r²SCAN+rVV10 predicts that H2O2 adsorbed on bare Cu(111) (coverage 1.14 per nm², intact) (remark: at best metastable, as a reacted form is lower in r2SCAN+rVV10) has a shortest bond from adsorbate O to surface Cu of 2.17 Å, a largest Δd(O-H) on adsorption of 0.017 Å and a maximum change in O–O bond length upon adsorption of 0.009 Å.